Computed values

Within HSE06 on r²SCAN geometries, an O atom (bonded to 3 In and 1 Zn; 2.45 Å from the defect) at an O vacancy holding one H (charge -1; as H on metal; the missing O was bonded to 1 In, 1 Ga and 2 Zn; nearest metals Ga at 1.8 Å, Zn at 1.8 Å, In at 2.4 Å, Zn at 2.4 Å and Ga at 2.6 Å) in amorphous In-Ga-Zn oxide (In:Ga:Zn = 3:2:1) (remark: such values missed their lab check; a learned potential made the glass; it may ionize in a larger cell; metals trap two of the electrons, and in HSE06 such forms are almost never as stable as charge +1) is found to have a NQCC C_Q for ¹⁷O of -2.90 MHz.
The Zn$_{In}$-Ga$_{In}$ associate in bixbyite In$_2$O$_3$ [Ia-3] (Q = -1 e, one In site with CN = 6, d(In–O) = 2.18 Å, the other with CN = 6, d(In–O) = 2.13–2.23 Å) was studied in DFT-r2SCAN (remark: such values missed their lab check), where its O 1s binding-energy shift from the defect-free crystal in the initial-state approximation (average of 2 atoms 3.5 Å from the defect center) equals -0.39 eV and its initial-state chemical shift of the oxygen 1s binding energy for one atom 3.6 Å from the centre of the defect, referenced to the perfect lattice equals -0.65 eV.
Within harmonic transition-state theory on r²SCAN+rVV10//rev-vdW-DF2, the reaction Ir(C2H4)(Cp)* → Ir(Cp)* + C2H4* on Ir(100) (remark: the same calculation in rev-vdW-DF2 missed its lab check on barriers; close to its periodic image, so may depend on the cell's size) is found to have a log10 k$_b$ (s⁻¹ per site, unit coverages) at 300 °C of 0.6.
Within DFT-r2SCAN, Ca on Al's site next to a vacancy of N in wurtzite AlN [P63mc] (net spin 1 μB at charge +1 and 0 μB at charge 0) (remark: such energies were too low in their lab check) is found to have a vertical optical emission energy, conduction band to defect, charge +1 before capture of 2.33 eV, a vertical optical ionization energy, electron to the conduction band, initial charge state 0 of 4.72 eV, a vertical transition energy for radiative hole capture, initial charge state 0 of 0.18 eV and a vertical photoionisation energy for hole release from charge state +1 of 2.57 eV.
Within RPBE//r²SCAN+rVV10, the reaction HfH3* + F* → HfH3F(g) at the added Hf atom (originally bonded to 6 F) on HfF$_4$(100) with one added HfF$_4$ unit (cell area 1.52 nm²) (remark: not checked against measurements) is found to have an energy to desorb the etch product of 0.47 eV.
Within PBEsol on r²SCAN geometries, an La atom inserted into amorphous Si$_4$O$_5$N$_2$ (ensemble mean over amorphous models, lowest-energy site in each) (remark: not checked against measurements; a learned potential made the glass) is found to have a (3+/+) charge transition level above the VBM of 0.74 eV and a (+/0) charge transition level above the VBM of 3.30 eV.
The reaction Hf-O + NH3 → Hf-NH2 + H-O of one molecule with one Hf-O bond in amorphous HfAl2O5 (at one 2.12 Å bond picked as typical, with the attacked Hf bonded to 6 O, and the leaving O to 2 Al and 1 Hf at angles of 117° and 132° to the bond) was studied in transition-state theory on r²SCAN+rVV10 (remark: not checked against measurements; a learned potential made the glass; other bonds change too; includes the molecule's move from another atom, where it may react more easily; the attacked bond doesn't fully break; no tunnelling or back reaction), where its log10 of the attempt frequency in s⁻¹ at 25 °C, including the zero-point energy factor equals 14.2, its log10 of the attempt frequency in s⁻¹ at 400 °C, including the zero-point energy factor equals 13.6 and its log10 of the attempt frequency in s⁻¹ at 900 °C, including the zero-point energy factor equals 13.5.
Within r²SCAN on r²SCAN+rVV10 geometries, intact adsorbed N2 on HfO$_2$(001) (monoclinic, clean surface) (adsorbate coverage of 0.95 per nm²) (remark: the surface is metastable, as it has a lower form) is found to have a ΔE$_{vac}$ relative to the adsorbate-free surface of -0.26 eV.